How well do first-principles methods describe CuAl2 (I4/mmm)?

Lattice constant c. Calculations give 11.22 Å with PBEsol, 11.5 Å with PBE, 11.19 Å with PBE+D3(BJ) and 11.13 Å with r2SCAN. In the lab it is 5.8 Å (θ').

Lattice constant a. Calculations give 2.729 Å with PBE+D3(BJ), 2.747 Å with r2SCAN, 2.762 Å with PBEsol and 2.774 Å with PBE. In the lab it is 4.04 Å (θ', tetragonal, precipitate in Al-Li alloys), 4.06 Å (θ' (tetragonal), precipitate in Al alloy matrix) and 4.05 Å (θ' (tetragonal), semicoherent precipitate in Al-Cu alloy).